gaseous MoCp2Cl2, name: dichlorobis(cyclopentadienyl)molybdenum by ωB97M-V without VV10//ωB97X-D3(BJ) (remark: not checked against measurements) → static isotropic electronic polarizability α_iso 24.6 Å3
gaseous TiEtCl3⁻, doublet, anion of: trichloro(ethyl)titanium by ωB97X-D3(BJ) → center-to-ligand Ti-C separation 2.095 angstrom, minimum Ti–Cl distance between central atom and ligand 2.304 angstrom, longest Ti(center)–Cl(ligand) distance 2.313 angstrom, smallest angle subtended at titanium by its carbon and chlorine neighbours 100 degrees, maximum C–Ti–Cl valence angle 109 degrees, smallest Cl–Ti–Cl bond angle 109 degrees
InHFCl⁻(g) → InHCl⁻(g) + F(g) by ωB97M-V//ωB97X-D3(BJ) (remark: not checked against measurements) → dissociation energy at 0 K 4.22 eV
polar orthorhombic (Pca21) Hf0.5Zr0.5O2 with Ce on 25% of the cation sites, stress-free, one quasi-random Hf12Zr12Ce8O64 cell by r²SCAN+rVV10 → cell volume divided by the number of cation sites 35.49 Å3, mean polar displacement of the anions from their fluorite sites 0.228 angstrom
3C-SiC (F-43m), Pt on C's site, neutral, 1e20 defects/cm³ by HSE06 (partly with r²SCAN force constants) + T-matrix and Boltzmann transport (remark: the same calculation in r2SCAN missed its lab check; from a small supercell, whose images affect the defect strongly) → average defect scattering rate of 2 THz phonons from the force-constant difference alone 0.14 ns⁻¹, average defect scattering rate of 3 THz phonons from the force-constant difference alone 0.87 ns⁻¹, average defect scattering rate of 4 THz phonons from the force-constant difference alone 3.7 ns⁻¹, average defect scattering rate of 6 THz phonons from the force-constant difference alone 53 ns⁻¹, average defect scattering rate of 8 THz phonons from the force-constant difference alone 160 ns⁻¹, average defect scattering rate of 12 THz phonons from the force-constant difference alone 99 ns⁻¹
amorphous Ga-Zn oxide (Ga:Zn = 1:1), O atom (bonded to 2 Ga and 1 Zn at 1.84 to 1.98 Å), defect-free, quenched sample 1 by HSE06 on r²SCAN geometries (remark: such values missed their lab check; a learned potential made the glass) → C_Q (e²qQ/h) of ¹⁷O 5.92 MHz
Ge(100)-(2×1):H with one H per dimer atom, reaction Ge-H* + BuSH → Ge-SBu* + H2 (BuSH = butanethiol), 1.28 nm² of surface per supercell by ωB97M-V//r²SCAN+rVV10 (remark: r2SCAN+rVV10 missed its lab check on barriers) → activation energy Ea referenced to the adsorbed state 2.19 eV, ETS relative to the separated reactants 1.70 eV
hydroxylated α-cristobalite SiO2(101) with 4.9 single silanols per nm², reaction O-HfI3* + NH3 → O-HfI2(NH2)* + HI (co-reactant's ligand exchange; following O-H* + HfI4 → O-HfI3* + HI; the grafted Hf is bonded to one O and one OH of the surface), slab model with a 1.63 nm² lateral cell by transition-state theory on ωB97M-V//r²SCAN+rVV10 (remark: r2SCAN+rVV10 missed its lab check on barriers; a lower path may exist; the products lie above the transition state) → log10 of the reaction rate per free site in s⁻¹ from the gas at 1 Torr and 300 °C -4.0, log10 of the reaction rate per free site in s⁻¹ from the gas at 1 Torr and 400 °C -3.1, log k (base 10, s⁻¹) referenced to the adsorbed state, T = 100 °C -11.4, log k (base 10, s⁻¹) referenced to the adsorbed state, T = 200 °C -6.3, log k (base 10, s⁻¹) referenced to the adsorbed state, T = 300 °C -3.0, log k (base 10, s⁻¹) referenced to the adsorbed state, T = 400 °C -0.7
the reaction Ru(CH2CHCHCH2)(PhEt)* → Ru(CH2CHCHCH2)* + PhEt* on Ru(10-11), PhEt: ethylbenzene by harmonic transition-state theory on rev-vdW-DF2 (remark: this method missed its lab check on barriers; the barrier may be too low, as DFT didn't follow the whole path; the barrier may be far too high, as the path may not begin at the reactant's lowest pose) → log₁₀ of the forward rate constant kf (s⁻¹) at 200 °C 7.7, log₁₀ of the forward rate constant kf (s⁻¹) at 300 °C 8.6, log₁₀ of the forward rate constant kf (s⁻¹) at 400 °C 9.2, log10 of the reverse rate constant in s⁻¹ at 300 °C, per site at unit coverages 5.5, log10 γ at 300 °C, γ = reaction probability per gas-surface collision 0.0
porous organosilicate glass (SiCOH) with a CH3:Si ratio of 2:3 (Si27C18O45H54 model), one H2 molecule, at the migration bottleneck of one glass model, centred 2.85 Å from the nearest atom before gas insertion, tightest contact 2.73 Å from guest H to host H by rev-vdW-DF2 on r²SCAN+rVV10 geometries (remark: not checked against measurements; the glass is a bond-switching model; the gas only turns or shifts at the saddle; a lower path may be missing; the top is approximate, as no saddle converged) → permeation energy barrier ΔE_perm (top of the easiest pathway through the glass, with the free gas as zero) -0.06 eV, diffusion activation energy ED (maximum along the most favourable pathway through the glass, measured from the most stable site) 0.05 eV
amorphous oxide with a metal composition of In:Ga:Zn = 4:1:1, O atom (bonded to 1 In, 1 Ga and 1 Zn; 3.94 Å from the defect) at an O vacancy holding one H (charge -1; as H on metal; the missing O was bonded to 3 In and 1 Ga; nearest metals In at 2.2 Å, In at 2.2 Å, Ga at 2.6 Å, In at 2.9 Å and In at 3.0 Å) by r2SCAN (remark: not checked against measurements; a learned potential made the glass; metals trap two of the electrons, and in HSE06 such forms are almost never as stable as charge +1; includes a lasting rearrangement of the glass; without the cell's charged background, about 0.2 eV higher per unit of positive charge; with the core hole its sign may differ) → O 1s XPS binding energy shift (initial-state approximation) referenced to the mean of all O sites in the defect-free film 0.50 eV, O 1s binding energy shift in the initial-state approximation, relative to the same atom without the defect 0.05 eV
clean p(2×2)-reconstructed Si(100) surface with asymmetric (buckled) dimers after uptake of 13.5 Cl atoms/nm², removal of one surface atom as SiCl2(g), periodic surface cell, 1.18 nm² in area by r²SCAN+rVV10 (remark: not checked against measurements; a rebuilt layer, which a real surface needn't reach; an upper bound) → ΔE_removal at the most favorable site found, with any ligands drawn from the surface 1.81 eV
ZnF2 (110), reaction ZnH* + F* → Zn vacancy + ZnHF(g) at a top Zn atom (originally bonded to 5 F), periodic surface cell, 1.65 nm² in area by HSE06-D3(BJ)//r²SCAN+rVV10 (remark: not checked against measurements; a state may be metastable) → desorption energy of the etching product 2.59 eV
gaseous tricarbonyl(nitrosyl)cobalt (Co(CO)3(NO)), C atom (bonded to O and Co; one of 3 alike), single molecule in vacuum by RPBE ΔSCF on r²SCAN+rVV10 geometries → C 1s XPS binding energy on the vacuum scale with single-line experimental calibration 293.51 eV, carbon 1s core-electron binding energy shift (ΔCEBE) from C bonded to 4 H in gaseous CH4 2.67 eV
decomposition of surface-bound CH3CH2O to surface-bound CH3CHO and hydrogen adatom on Mo(110) by harmonic transition-state theory on rev-vdW-DF2 (remark: this method missed its lab check on barriers) → log₁₀ of the forward rate constant kf (s⁻¹) at 200 °C 5.9, log₁₀ of the forward rate constant kf (s⁻¹) at 300 °C 7.1, log₁₀ of the forward rate constant kf (s⁻¹) at 400 °C 8.0, log10 of the reverse rate constant in s⁻¹ at 300 °C, per site at unit coverages 4.8
amorphous oxide with a metal composition of In:Ga:Zn = 3:1:1, In atom (neighbours O at 2.06, 2.16 and 2.20 Å; H at 1.70 Å; nearest metal Zn at 3.02 Å; 1.7 Å from the defect) at an O vacancy holding two H (charge 0; as two H on metals; the missing O was bonded to 3 In and 1 Ga; nearest metals Ga at 1.8 Å, In at 2.3 Å, In at 2.7 Å, In at 2.7 Å and In at 3.4 Å) by LAK on r²SCAN geometries (remark: such values missed their lab check, which had only other elements; a learned potential made the glass) → ¹¹⁵In quadrupolar coupling constant C_Q -363 MHz, EFG asymmetry parameter η 0.28